DFT results

crystal; system; method; remark; result
RhF6 adsorbed on Al/Rh-terminated RhAl(110) precovered with 9.9 F per nm²; 1.01 nm² cell; rev-vdW-DF2; "the surface itself rearranges; the layer rearranges into a lower form than its reference; an adsorbed state may be short-lived; it may split as it lands; the layer has a lower arrangement that the search missed; the search may have missed a lower arrangement of the layer; may include a further rebuilding of the surface"; "adsorbate net charge from Bader charge analysis -2.69 e; adsorption-induced work function change 0.41 eV; highest unscaled harmonic adsorbate frequency ω_max 628 cm-1"
adsorbed CCCHCHCC on Ir(100); -; rev-vdW-DF2; -; "adsorbate net charge from Bader charge analysis -1.00 e; work-function difference between the surface with and without the adsorbate, one adsorbate per 1.19 nm² -0.58 eV; highest unscaled harmonic adsorbate frequency ω_max 3046 cm-1"
W(NtBu)2(NMe2)2 adsorbed on chlorinated rutile TiO2(110), with 2.6 terminal Cl and 2.6 bridging Cl per nm²; not dissociated, surface concentration 0.44E14 cm-2; r2SCAN+rVV10; the gap nearly closes, so it's sensitive to the cell and method; "Q_Bader(adsorbate), net 0.45 e; vacuum level shift upon adsorption -1.17 eV; magnitude of the net Hirshfeld spin moment on the adsorbate 0.48 μB"
CoCp(CO)2 adsorbed on Si-terminated CoSi2(111) precovered with 6.1 I per nm²; 1.49 nm² cell; rev-vdW-DF2; the search may have missed a lower arrangement of the layer; "adsorbate net charge from Bader charge analysis 0.02 e; adsorption-induced work function change -0.36 eV; highest unscaled harmonic adsorbate frequency ω_max 3166 cm-1"
iPrOH adsorbed on bare wurtzite ZnO(10-10); not dissociated, surface concentration 0.75E14 cm-2; r2SCAN+rVV10; -; "Q_Bader(adsorbate), net 0.04 e; vacuum level shift upon adsorption -0.58 eV"
Mo(C6H6)(CO)3 adsorbed on Mo(110) precovered with 11.4 H per nm²; 1.75 nm² cell; rev-vdW-DF2; -; "adsorbate net charge from Bader charge analysis -2.55 e; adsorption-induced work function change -0.93 eV; highest unscaled harmonic adsorbate frequency ω_max 3118 cm-1"
nickel–CH3N(CH3)CH2CHN(CH3)CH3 fragment on the Al-terminated NiAl(100) surface; -; rev-vdW-DF2; -; "adsorbate net charge from Bader charge analysis -2.23 e; work-function difference between the surface with and without the adsorbate, one adsorbate per 1.0 nm² -1.42 eV; highest unscaled harmonic adsorbate frequency ω_max 3039 cm-1"
Ta(NMe2)5 adsorbed on bare Cu2O(111); not dissociated, surface concentration 0.81E14 cm-2; r2SCAN+rVV10; -; "Q_Bader(adsorbate), net 0.12 e; vacuum level shift upon adsorption -1.07 eV"
atomic I adsorbate on Si-terminated PtSi(011), indexed with b < a < c, with a preadsorbed F density of 5.1 per nm²; periodic surface cell of 1.58 square nanometres; rev-vdW-DF2; -; "adsorbate net charge from Bader charge analysis -0.05 e; adsorption-induced work function change -0.13 eV; highest unscaled harmonic adsorbate frequency ω_max 112 cm-1"
Si2Cl6 on PF3-precovered (1.9 nm⁻²) Ni-terminated δ-Ni2Si(100), b<a<c; periodic surface cell of 1.05 square nanometres; rev-vdW-DF2; -; "adsorbate net charge from Bader charge analysis 0.03 e; adsorption-induced work function change -0.82 eV; highest unscaled harmonic adsorbate frequency ω_max 591 cm-1"
atomic H adsorbate on Si-terminated IrSi(011), indexed with b < a < c, with a preadsorbed Ir density of 19.1 per nm²; periodic surface cell of 1.57 square nanometres; rev-vdW-DF2; -; "adsorbate net charge from Bader charge analysis -0.03 e; adsorption-induced work function change -0.02 eV; highest unscaled harmonic adsorbate frequency ω_max 2199 cm-1"
SiIOC(CH3)(CHC(CH3)(O)) adsorbed on Sc/Si-terminated ScSi(010) (axes c < a < b); -; rev-vdW-DF2; some starts fell apart, so it may be short-lived; "adsorbate net charge from Bader charge analysis -1.92 e; work-function difference between the surface with and without the adsorbate, one adsorbate per 1.16 nm² 0.65 eV; highest unscaled harmonic adsorbate frequency ω_max 3052 cm-1"
AlMe2(OiPr) adsorbed on bare In0.5Ga0.5As(110); not dissociated, surface concentration 0.51E14 cm-2; r2SCAN+rVV10; the alloy is an ordered stand-in; "Q_Bader(adsorbate), net 0.01 e; vacuum level shift upon adsorption -0.29 eV"
adsorbed (CH3)2NNH2 on Rh(111) with preadsorbed F at 9.9 atoms/nm²; periodic surface cell of 1.01 square nanometres; rev-vdW-DF2; -; "adsorbate net charge from Bader charge analysis 0.98 e; adsorption-induced work function change -2.06 eV; highest unscaled harmonic adsorbate frequency ω_max 3060 cm-1"
Si3H8/C54-TiSi2(111) (Si termination, I precoverage 5.9 nm⁻²); periodic surface cell of 1.36 square nanometres; rev-vdW-DF2; "it may split as it lands; the layer has a lower arrangement that the search missed"; "adsorbate net charge from Bader charge analysis -0.03 e; adsorption-induced work function change 0.03 eV; highest unscaled harmonic adsorbate frequency ω_max 2154 cm-1"
Al/Ru-terminated RuAl(110) with adsorbed Al(C2H5); -; rev-vdW-DF2; -; "adsorbate net charge from Bader charge analysis 1.05 e; work-function difference between the surface with and without the adsorbate, one adsorbate per 1.01 nm² -0.28 eV; highest unscaled harmonic adsorbate frequency ω_max 2989 cm-1"
atomic Co adsorbed on Co/Si-terminated CoSi(100) precovered with 12.8 Si per nm²; 1.17 nm² cell; rev-vdW-DF2; the surface itself rearranges; "adsorbate net charge from Bader charge analysis -0.67 e; adsorption-induced work function change 0.05 eV; highest unscaled harmonic adsorbate frequency ω_max 296 cm-1"
Zr(CH3)2 adsorbed on Al-terminated D023-ZrAl3(110); -; rev-vdW-DF2; -; "adsorbate net charge from Bader charge analysis -0.36 e; work-function difference between the surface with and without the adsorbate, one adsorbate per 1.47 nm² -0.52 eV; highest unscaled harmonic adsorbate frequency ω_max 2972 cm-1"
SiH2I2 on the CH3O-modified NbSi2(10-12) slab (silicon termination, initial CH3O surface density 7.8 per nm²); periodic surface cell of 1.53 square nanometres; rev-vdW-DF2; "the surface itself rearranges; it may split as it lands"; "adsorbate net charge from Bader charge analysis -0.01 e; adsorption-induced work function change 0.14 eV; highest unscaled harmonic adsorbate frequency ω_max 2188 cm-1"
SiH2Cl2 on Ni/Si-terminated NiSi(111) with 6.9 preadsorbed Cl atoms/nm²; periodic surface cell of 1.16 square nanometres; rev-vdW-DF2; -; "adsorbate net charge from Bader charge analysis -0.01 e; adsorption-induced work function change 0.17 eV; highest unscaled harmonic adsorbate frequency ω_max 2217 cm-1"
Si(OEt)4 adsorbed on hydroxylated bixbyite In2O3(111), with 3.4 bridging OH per nm²; not dissociated, surface concentration 0.56E14 cm-2; r2SCAN+rVV10; -; "Q_Bader(adsorbate), net 0.06 e; vacuum level shift upon adsorption -0.23 eV"
Cu(Me-amd) adsorbed on Al-terminated θ-CuAl2(001) precovered with 2.2 Me-amd per nm²; 1.83 nm² cell, Me-amd: N,N'-dimethylacetamidinate; rev-vdW-DF2; "the surface itself rearranges; it may split as it lands; the layer has a lower arrangement that the search missed"; "adsorbate net charge from Bader charge analysis -1.79 e; adsorption-induced work function change -0.27 eV; highest unscaled harmonic adsorbate frequency ω_max 3055 cm-1"
SiH3(NMe2) adsorbed on a free monolayer of MoSe2; not dissociated, surface concentration 0.66E14 cm-2; r2SCAN+rVV10; -; "Q_Bader(adsorbate), net 0.00 e; vacuum level shift upon adsorption -0.14 eV"
CH3CH(CH3)NH adsorbed on Al/Cu-terminated η2-CuAl(001) (axes b < c < a); -; rev-vdW-DF2; -; "adsorbate net charge from Bader charge analysis -0.87 e; work-function difference between the surface with and without the adsorbate, one adsorbate per 1.23 nm² -0.44 eV; highest unscaled harmonic adsorbate frequency ω_max 3265 cm-1"